* Bi$_2$La$_6$TeSe$_3$ [C2/m, #12]: r2SCAN+rVV10 principal EFG component V$_{zz}$ at the Bi site -1.38 ×10²¹ V/m², bismuth electric field gradient (EFG) asymmetry parameter 0.36, Bi quadrupolar coupling constant C$_Q$ (absolute value) 14.1 MHz, highest pure quadrupole resonance frequency of bismuth 2.32 MHz, principal EFG component V$_{zz}$ at the Te site 2.82 ×10²¹ V/m², tellurium electric field gradient (EFG) asymmetry parameter 0.93
* C$_8$H$_{22}$I$_6$N$_2$Pb [P2$_1$/c, #14]: r2SCAN+rVV10 principal EFG component V$_{zz}$ at the N site 1.33 ×10²¹ V/m², nitrogen electric field gradient (EFG) asymmetry parameter 0.30, N quadrupolar coupling constant C$_Q$ (absolute value) 0.657 MHz, highest pure quadrupole resonance frequency of nitrogen 0.543 MHz, principal EFG component V$_{zz}$ at the Pb site -9.45 ×10²¹ V/m², lead electric field gradient (EFG) asymmetry parameter 0.74